First-principles data

When ZnCdO2 [P4/mmm] (+2.4% uniaxial strain along [001]) is calculated with HSE, the lowest optical phonon at the zone centre (negative if imaginary) is -160.7 cm⁻¹. When HfZr2Pt3Zn3 [Amm2] is calculated with GGA-PBEsol, the lowest optical phonon at the zone centre (negative if imaginary) is 89.06 cm⁻¹. When unstrained Fe3O4 (Fd-3m) is measured, the ordered moment is 3.7 μB (powder, for Fe, 298 K, B (octahedral) site, room temperature uncertain). When cubic Fe3O4 (+3% uniaxial strain along [001], other dimensions held) is calculated with GGA-PBEsol, the density of states within about 0.4 eV of the Fermi level is 0.893 states/eV per atom, the spin polarisation near the Fermi level is -94.18 % and the largest spin moment on one atom is 3.203 μB. When HfZrPt2Se4Te4 [C2/m] is calculated with optB88-vdW, the volume is 26.5 Å³/atom. When Na4ZnSb2 [R-3m] is calculated with r²SCAN, the formation energy is -0.48 eV/atom. When Ba2ZnF6 [P-3m1] (-0.75% uniaxial strain along [0001]) is calculated with LDA, the energy relative to the unstrained cell is 0.258 meV/atom and the uniaxial stress, positive in tension is -0.833 GPa. We ran BLYP on MgHgTe2 [P-4m2] (+1% biaxial strain in the (001) plane, other dimensions held) and found that its lowest optical phonon at the zone centre (negative if imaginary) is 35.76 cm⁻¹. We ran TASK on NaLaZrO4 [P4/nmm] (remark: doubtful) and found that its hole mass (harmonic mean over directions) is 5.891 m_e. We ran GGA-PBEsol on NaLiSeO4 [I-4] (remark: doubtful) and found that its hole mass (harmonic mean over directions) is 8.164 m_e. When Sr2CaMgZn2N4 [Amm2] is calculated with LAK, the calculated band gap is 0.82 eV. When Ga2AlN2P [P3m1] (+1% biaxial strain in the (11-20) plane) is calculated with r²SCAN, the strain normal to the (11-20) plane is -0.609 %. When Cu2HgSiSTe2Se [Cm] (+2.4% shear strain between [001] and [010]) is calculated with HSE, the calculated smallest direct gap is 1.130 eV, the energy relative to the unstrained cell is 1.219 meV/atom and the shear stress is 0.658 GPa. We ran AM05 on TaFeNi2 [I4/mmm] and found that its calculated band gap is 0.00 eV. We ran EV93 on Al5PSb4 [I-4] (+2.4% biaxial strain in the (001) plane, other dimensions held) and found that its calculated band gap is 1.58 eV. We ran rVV10 on Si3GeS4Se4 [P1] (remark: doubtful) and found that its hole mass (harmonic mean over directions) is 2.229 m_e. When Ti4TaCo3 [P4/mmm] is calculated with PET-OMat-S (machine-learned potential), the elastic constant C44 is 67.61 GPa, the Poisson's ratio (Hill average) is 0.347, the longitudinal speed of sound in a polycrystal is 5.327 km/s, the transverse speed of sound in a polycrystal is 2.578 km/s and the elastic Debye temperature is 355.3 K.